r2SCAN predicts that the (001) surface of Ba2ZnO3 in C2/c (ending in O over Ba) has a specific surface energy of 0.83 J/m^2.

r2SCAN with HSE06 band edges predicts that Mg substituting for In (MgIn) in Ag2 In2 S5 Zn1 in Cm, monoclinic (2a (0.81, 0, 0.8)) has a charge-state transition level (0/-1) referenced to the VBM of 0.11 eV and a charge-state transition level (0/-1) under the CBM of 1.13 eV.

r2SCAN predicts that a self-trapped electron in Ca5Ga2As6 in Pbam (remark: no self-trapped carrier was found) has a self-trapping energy EST of 0.00 eV.

r2SCAN gives a Hf vacancy paired with F substituting for O (VHf–FO) in m-hafnia a minimum computed energy of the pair at 3.57 Å relative to the pair at its shortest separation (total charge -3) of 0.98 eV, a minimum computed energy of the pair at 3.73 Å relative to the pair at its shortest separation (total charge -3) of 1.10 eV, a minimum computed energy of the pair at 3.92 Å relative to the pair at its shortest separation (total charge -3) of 1.07 eV, a minimum computed energy of the pair at 4.28 Å relative to the pair at its shortest separation (total charge -3) of 1.06 eV, a minimum computed energy of the pair at 4.52 Å relative to the pair at its shortest separation (total charge -3) of 1.14 eV and a minimum computed energy of the pair at 4.77 Å relative to the pair at its shortest separation (total charge -3) of 1.03 eV.

r2SCAN+rVV10 gives the (10-1) surface plane of Cu1 Se1 Te2 Y4 in P2/m, monoclinic (top layer Y, then TeSe) a workfunction of 2.98 eV.

r2SCAN with HSE06 band edges gives the Si self-interstitial (Si(i)) in silicon carbide in P3m1, trigonal (in the growth environment that most promotes this defect) (remark: further charges may be stable) a formation energy ΔEf with the Fermi level at the center of the bandgap of 7.58 eV.

r2SCAN+rVV10 with HSE06 band edges gives As2 Ba2 Ge1 in P2_1/c, monoclinic (remark: only lower bounds) a Fermi-level limit for hole doping measured upward from the top of the valence band of -0.59 eV and an n-type pinning energy below the conduction band minimum of -0.36 eV.

r2SCAN with HSE06 band edges predicts that a S vacancy (VS) in Ir1 S1 Sb1 in Pbca, orthorhombic (remark: further charges may be stable) has a charge-state transition level (0/-1) referenced to the VBM of 1.79 eV and a charge-state transition level (0/-1) under the CBM of 0.29 eV.

r2SCAN with HSE06 band edges gives an Al vacancy (VAl) in Al1 In1 N2 in I-42d, tetragonal a number of unpaired spins in charge state +3 of 0.00, a number of unpaired spins in charge state +2 of 1, a number of unpaired spins in charge state +1 of 0.00, a number of unpaired spins in charge state 0 of 1, a number of unpaired spins in charge state -1 of 2 and a number of unpaired spins in charge state -2 of 1.

r2SCAN with HSE06 band edges predicts that vanadium substituting for In in In2 Mo1 O6 in P4_2/mnm, tetragonal (in the growth environment that most promotes this defect) (remark: further charges may be stable; Its formation energy is below zero at every Fermi level, so either the crystal takes up this defect in bulk, or a competing phase that would limit it isn't listed) has a ΔEf(q = +2) with the Fermi energy at the VBM of -4.73 eV and a ΔEf(q = +1) with the Fermi energy at the VBM of -2.62 eV.

r2SCAN with HSE06 band edges gives Sn on Zn's site in chalcopyrite ZnSnP2 in I-42d (in the growth that favours it most) a ΔEf(q = +2) with the Fermi energy at the VBM of -0.79 eV, a ΔEf(q = +1) with the Fermi energy at the VBM of 0.60 eV, a ΔEf(q = 0) with the Fermi energy at the VBM of 2.04 eV, a ΔEf(q = -1) with the Fermi energy at the VBM of 3.81 eV and a ΔEf(q = -2) with the Fermi energy at the VBM of 5.52 eV.

r2SCAN predicts that the (110) surface plane of cubic double perovskite barium magnesium rhenium oxide (top layer 2 O, then Ba2MgReO2) has a direction-averaged surface stress (tensile positive) of 0.3 N/m.

HSE06 predicts that Sc substituting for Al paired with S substituting for N (ScAl–SN) in wurtzite aluminum nitride (remark: shallow levels aren't counted) has a highest stable charge state of 1 e and a most negative stable charge state of 0 e.

HSE06 predicts that Mg substituting for Cu (MgCu) in Cu1 Ga1 Se1 Te1 in Cc, monoclinic has a charge-state transition level (+1/0) referenced to the VBM of 1.36 eV and a charge-state transition level (+1/0) under the CBM of 0.00 eV.

r2SCAN gives the (10-11) surface plane of Al1 Fe3 Sc2 in P6_3/mmc, hexagonal (top layer Al, then ScFe) a workfunction of 3.45 eV.

r2SCAN on a learned potential's paths predicts that Li vacancy hopping in Li2 Nb1 O6 Ta1 in R3, rhombohedral (ion charge: 1, path: the easiest) has a migration barrier of 1.30 eV.